Computed values

Q: What does rev-vdW-DF2//r2SCAN+rVV10 give for an inhibitor layer of octylphosphonic acid (bound by OctPO3H2 + OH* → PC8H18O3* + H2O) on methylated amorphous SiO₂ as a model for SiOCH, with 2.8 Si–CH₃ nm⁻² and 1.4 OH nm⁻² (in-plane cell area 1.45 nm²) (remark: r2SCAN+rVV10 missed its lab check on layers' densities and losses; another form might fill its gaps; one patch of a glass that a learned potential made; the slab may have a lower form)?
A: The saturation coverage (until sites run out or further molecules gain over 0.7 eV less than the first) is 0.7 molecules per nm².

Q: What does transition-state theory on rev-vdW-DF2//r2SCAN+rVV10 give for the reaction O-H* + InMe3 → O-InMe2* + CH4 (first ligand exchange) on hydroxylated monoclinic HfO2(001), with 7.6 bridging OH per nm² (A_cell = 1.06 nm²) (remark: r2SCAN+rVV10 missed its lab check on barriers)?
A: The log10 of the rate of crossing the barrier in s⁻¹ (from the gas at 1 Torr, per free site, 300 °C) is 4.3, the log10 of the rate of crossing the barrier in s⁻¹ (from the gas at 1 Torr, per free site, 400 °C) is 3.6, the log10 of the rate constant of crossing the barrier in s⁻¹ (from the adsorbed state, 100 °C) is 7.8, the log10 of the rate constant of crossing the barrier in s⁻¹ (from the adsorbed state, 200 °C) is 8.9, the log10 of the rate constant of crossing the barrier in s⁻¹ (from the adsorbed state, 300 °C) is 9.7 and the log10 of the rate constant of crossing the barrier in s⁻¹ (from the adsorbed state, 400 °C) is 10.2.

Q: What does HSE06-D3(BJ)//r2SCAN+rVV10 give for a neutral Sb atom on Si's site in H-terminated Si(001)-(2×1) under −1.5% biaxial strain (A_cell = 2.29 nm²) (remark: its k-points omit Γ, so the gap may be too wide)?
A: The calculated gap of the thin slab with its surface states (with Sb in the top atomic layer, without that site's H) is 1.71 eV, the highest occupied level of the slab (with Sb in the top atomic layer, without that site's H, relative to vacuum) is -5.25 eV and the lowest unoccupied level of the slab (with Sb in the top atomic layer, without that site's H, relative to vacuum) is -3.54 eV.

Q: What does RPBE ΔSCF on r2SCAN+rVV10 geometries give for a Cl atom (bonded to Si, and to Ru of the surface; one of 2 alike) of intact adsorbed Si(nPr)Cl3 on Ru(0001) (clean surface) (adsorbed at a surface density of 0.99 × 10¹⁴ per cm²) (remark: its lab check passed, but had no case like this; at best metastable, as a reacted form is lower)?
A: The core-level Cl 2p3/2 binding energy (from the Fermi level, calibrated to one measured line) is 200.31 eV.

Q: What does r2SCAN-D4//ωB97X-D3(BJ) give for the electron-induced ion-pair dissociation of gaseous Nb(SiH₃)Cl₄ into SiH₃⁺ and NbCl₄⁻ (remark: not checked against measurements)?
A: The thermochemical threshold energy at 0 K is 7.29 eV.

Task: estimate the HSE06 result for a Si atom (bonded to 3 O at 1.58 to 1.76 Å and 1 C at 1.85 Å; 3.3 Å from the defect's centre; 0.8 Å into the amorphous SiO2 from the interface) at interstitial C (charge +2; 0.7 Å into the amorphous SiO2 from the interface) in a stack of SiO2 on 4H-SiC(11-20) (remark: one small model of the interface; atoms move off their sites).
Answer: intrinsic-atomic-orbital (IAO) charge of Si (ground state) 1.63 e

Task: estimate the r2SCAN+rVV10 result for tricarbonyl(trimethylenemethane)ruthenium adsorbed on a full inhibitor layer of benzenethiol (bound by PhSH + NH2* → C6H5S* + NH3; 3.4 per nm²), less one molecule per cell, on a-Si₃N₄ slab terminated by NH₂ (4.3 nm⁻²) and NH (4.3 nm⁻²) (in-plane cell area 1.16 nm²) (remark: not checked against measurements; one patch of a glass that a learned potential made; the slab has a lower form).
Answer: molecular adsorption energy (negative if bound) -0.52 eV

Task: estimate the HSE06 ΔSCF on r2SCAN geometries result for the nearest metal to an H on metal at an O vacancy holding one H (charge -1; with two electrons trapped on metals) in amorphous In-Ga-Zn oxide (In:Ga:Zn = 3:2:1) (remark: not checked against measurements; a learned potential made the glass; most sites may ionize in a larger cell; some sites include a lasting rearrangement of the glass; most sites are probably less stable than at charge +1).
Answer: scatter (1σ) of the core-level In 3d binding-energy shift (over 4 sites where that is In) 0.38 eV

Q: What does scalar-relativistic r2SCAN give for a single gas-phase pair of neutral S and Zn atoms (lowest unrestricted SCF solution located)?
A: The net number of unpaired spins (0.5 Å apart) is 0.00, the net number of unpaired spins (0.6 Å apart) is 0.00, the net number of unpaired spins (0.7 Å apart) is 0.00, the net number of unpaired spins (0.8 Å apart) is 0.00, the net number of unpaired spins (0.9 Å apart) is 0.00 and the net number of unpaired spins (1 Å apart) is 0.00.

Task: estimate the CCSD(T)//ωB97X-D3(BJ) result for gaseous HMe-amd (name: N,N'-dimethylacetamidine).
Answer: vertical ionization energy 8.36 eV and adiabatic ionization energy 7.96 eV

Q: What does r²SCAN give for wurtzite Al₀.₇₅Sc₀.₂₅N alloyed with Ga at 25% of the cation sites (no applied stress, one SQS realization with cell contents Al₂₄Sc₁₂Ga₁₂N₄₈, uniformly poled (one domain)) (remark: the same calculation in r2SCAN+rVV10 missed its lab check)?
A: The piezoelectric constant d33 is 10.9 pm/V, the piezoelectric constant d31 is -4.2 pm/V, the piezoelectric constant d15 is -2.8 pm/V and the piezoelectric constant d33,f of a clamped film (along c) is 6.95 pm/V.

Task: estimate the DD-RSH-CAM result for substitutional Mo on the Mg site (Mo_Mg) in normal spinel magnesium aluminate (remark: less sure for a partly filled d or f shell; the host's gap may be too wide).
Answer: transition level above valence band (+4/+3) 2.27 eV, transition level below conduction band (+4/+3) 6.97 eV, transition level above valence band (+3/+2) 2.63 eV, transition level below conduction band (+3/+2) 6.60 eV, transition level above valence band (+2/+1) 5.16 eV and transition level below conduction band (+2/+1) 4.07 eV

Q: What does RPBE on rescaled r2SCAN geometries give for an additional Cl atom in a-Ru₅₀Ta₅₀ (averaged over supercells, no ZPE correction) (remark: not checked against measurements; a site's energy may be too low, if the glass itself settled; an unconverged hop may be higher; for H in metallic glasses such barriers are mostly above the measured ones; a learned potential made the glass)?
A: The activation energy of diffusion is 2.04 eV.

Task: estimate the ωB97M-V//ωB97X-D3(BJ) result for the gas-phase dissociative electron attachment e⁻ + CH2=CMeCOOMe → CH3OC(O)CCH2⁻ + CH3 (parent molecule: methyl methacrylate) (remark: not checked against measurements).
Answer: thermochemical threshold energy at 0 K 2.63 eV

Task: estimate the CCSD(T)//ωB97X-D3(BJ) result for the gas-phase dissociative electron attachment e⁻ + MoEtCl → MoCl + C2H5⁻ (remark: not checked against measurements).
Answer: thermochemical threshold energy at 0 K 2.78 eV

Q: What does PBE0-D3(BJ) give for the gas-phase reaction N2H4 → 2 NH2 (remark: not checked against measurements)?
A: The reaction enthalpy at 298 K is 271.3 kJ/mol and the reaction entropy at 298 K and 1 bar is 153 J/(mol K).

Task: estimate the HSE06 result for O interstitial defect in a low-density amorphous InGaZnO₄ network (5.53 g cm⁻³) (mean over 3 sites with 1 In + 2 Zn around the defect's anion, Fermi level at the conduction band minimum, against ½O2) (remark: a learned potential made the glass; not checked against measurements, and a related check on crystals missed).
Answer: formation energy (charge -2) -1.29 eV

Task: estimate the HSE06 result for substitutional Sn on the Sb site (Sn_Sb) in indium antimonide.
Answer: distance from the Sn atom to its nearest neighbour, In (charge 0) 2.76 Å and displacement of the Sn atom from the lattice site (charge 0) 0.00 Å

Task: estimate the BEEF-vdW on rev-vdW-DF2 geometries result for an ordered monolayer of the sulfonic acid C6H6O3S (R-SO3H → RSO3* + H*, R = phenyl, H* on a surface anion) on bare Cu2O(111) (3.23 molecules per nm², 1 per cell) (remark: this kind of calculation missed its lab check; such changes were mostly too negative; a non-stoichiometric surface may be more stable; includes a rearrangement of the surface).
Answer: change in work function on coating (the step in the vacuum level, with no band bending) -0.87 eV

Task: estimate the ωB97M-V/SMD//B3LYP-D4 with no outer waters result for the triply charged cation [Ru(NH₃)(H₂O)₅]³⁺ in water (doublet state, octahedral geometry).
Answer: intrinsic atomic orbital charge on Ru 1.41 e, intrinsic atomic orbital charge on the ammonia ligand 0.34 e, mean intrinsic atomic orbital charge per water ligand 0.25 e, intrinsic atomic orbital charge on the most positive H 0.459 e and spin population on Ru 0.93

Task: estimate the PBEsol + defect scattering theory result for substitutional P on the Si site (P_Si) in vanadium disilicide (space group P6₂22, hexagonal) (remark: not checked against measurements; only the initial slope, as a whole at.% may add far less).
Answer: residual resistivity in the dilute limit (averaged over directions) 6.10 μΩ cm per at.%

Task: estimate the r²SCAN result for a Ga atom (neighbours O at 1.85, 1.87 and 1.89 Å; nearest metal Zn at 2.89 Å; 1.78 Å from the defect) with the most spin in its sphere at an O vacancy holding one H (charge 0; as H on metal; the missing O was bonded to 3 In and 1 Ga; nearest metals Zn at 1.7 Å, Ga at 1.8 Å, In at 2.5 Å, Zn at 2.9 Å and Zn at 3.5 Å) in amorphous In-Ga-Zn oxide (In:Ga:Zn = 3:1:2) (remark: a learned potential made the glass; this form is never the stable one in HSE06).
Answer: net s spin on the atom (in its PAW sphere) 0.080 electrons, net p spin on the atom (in its PAW sphere) 0.092 electrons and net d spin on the atom (in its PAW sphere) 0.011 electrons

Task: estimate the ωB97M-V//PBE0-D3(BJ) result for the gas-phase reaction Pt(Me-amd)2 + H2O → Pt(OH)(Me-amd) + HMe-amd (Me-amd: N,N'-dimethylacetamidinato) (remark: not checked against measurements; the saddle lies below the separated products; the barrier from the reactants' complex may be much higher).
Answer: activation enthalpy at 298 K (one step, from separated reactants) 66.5 kJ/mol, Gibbs energy of activation at 298 K and 1 bar (one step, from separated reactants) 112 kJ/mol, Gibbs energy of activation at 500 K and 1 bar (one step, from separated reactants) 143 kJ/mol and Gibbs energy of activation at 700 K and 1 bar (one step, from separated reactants) 172 kJ/mol

Task: estimate the ωB97M-V/SMD//B3LYP-D4 result for the first intermediate in the aqueous cleavage of the Ge-H bond of GeH3-H by OH⁻ (3 further explicit waters, etchant at 1 mol/L, associative path; at this point: adduct).
Answer: Ge-H Wiberg bond order (bond to the leaving group) 0.76, intrinsic atomic orbital charge on the central Ge 0.49 e, intrinsic atomic orbital charge on the leaving H -0.26 e and Ge-O Wiberg bond order (new bond) 0.28